DFT results

compound, symmetry, case, method, remark, E_form [eV per atom], expt.
gallium aluminum oxide (GaAlO3), "R3, #146", -, DFT-PBE, -, -2.35, -
cesium rubidium lead chloride (CsRbPb2Cl6), "P4/mmm, #123", -, DFT-PBE, doubtful: it includes the strain energy of another functional's geometry, -1.55, -
Sc2Fe2N3Cl3, P-6m2, -, DFT-PBE, not the ground state, -0.65, -
niobium vanadium titanium silicide (NbVTi2Si4), "Pmmm, #47", -, DFT-r2SCAN, -, -0.42, -
iron tantalum sulfide (FeTaS4), "P-6m2, #187", -, PBE+D3(BJ), -, -0.77, -
Al2SbBr, "P-6m2, #187", -, DFT (LDA), -, -0.07, -
titanium tin oxide (TiSnO4), "P2_1, #4", -, DFT-r2SCAN, doubtful: it includes the strain energy of another functional's geometry, -2.29, -
6H-SiC, "P6_3mc, #186", started as P63mc (form 2), DFT-PBEsol, doubtful: it includes the strain energy of another functional's geometry, -0.27, "formation enthalpy -65.2 kJ/mol (6H, 298 K)"
Sb4GaAlAs6, "P3m1, #156", -, MACE-MPA-0 (machine-learned potential), -, -0.05, -
SbVS4, "P3m1, #156", -, DFT-r2SCAN, doubtful: it includes the strain energy of another functional's geometry, -0.49, -
molybdenum niobium telluride (MoNbTe4), "P-6m2, #187", -, rev-vdW-DF2, -, -0.34, -
ZnSiS3, "R3c, #161", -, DFT-PBE, -, -0.38, -
scandium gallium aluminum nitride (Sc2Ga3AlN6), "P3m1, #156", -, PET-OMat-S (machine-learned potential), -, -0.84, -
ZrMoSiN, "R3m, #160", -, DFT-r2SCAN, -, -0.58, -
scandium aluminum arsenide (Sc2AlAs3), "Immm, #71", -, DFT-PBE, -, -0.90, -
Cu-Al compound Cu3Al, "Pmmm, #47", -, WC, doubtful: it includes the strain energy of another functional's geometry, -0.15, Cu3Al (phase not stated): formation enthalpy -16.8 kcal/mol (298 K)
rubidium silver tantalum sulfide (Rb2AgTaS4), "Fddd, #70", -, DFT-r2SCAN, -, -1.24, -
ZrNbSiGe, "Pmmm, #47", -, PW91, doubtful: it includes the strain energy of another functional's geometry, -0.37, -
titanium bismuth ruthenium oxide (TiBiRu2O6), "R3, #146", -, rSCAN, doubtful: it includes the strain energy of another functional's geometry, -1.53, -
ruthenium cobalt platinum silicide (RuCo2PtSi4), "R-3m, #166", -, DFT-r2SCAN, doubtful: it includes the strain energy of another functional's geometry, -0.25, -
Al2SeS, R3m, -, PBE+D3, -, -0.82, -
Lu-Pt-Sn compound LuPtSn2, "P4/mmm, #123", -, DFT-PBEsol, -, -0.63, -
copper aluminum chromium sulfide (CuAlCr2S6), "R3, #146", -, MACE-MPA-0 (machine-learned potential), -, -0.61, -
ordered Ba0.5Sr0.5Si2, "P-3m1, #164", -, DFT-PBEsol, -, -0.41, -
Sn2Ge5Si5, "P3m1, #156", -, DFT-r2SCAN, -, 0.08, -
Ge2SiC2, "R3m, #160", -, PET-MAD-S 1.6 (machine-learned potential), -, 0.80, -
Ta-V-W compound TaVW2, "Pmmm, #47", -, WC, -, -0.06, -
calcium nickel iridium oxide (Ca3NiIrO6), "R-3c, #167", -, PBE+U, -, -2.35, -
Mn-Cu compound MnCu3, "Cmmm, #65", -, DFT-PBE, not the ground state; doubtful: it includes the strain energy of another functional's geometry, 0.15, -
sodium lithium gallium selenide (NaLiGa2Se4), "C222_1, #20", -, BLYP, doubtful: it includes the strain energy of another functional's geometry, -0.89, -
PtPd2GaAl2, Cmmm, -, PET-OMat-S (machine-learned potential), -, -0.77, -
VBi6P4, P63mc, -, DFT-PBE, -, 0.16, -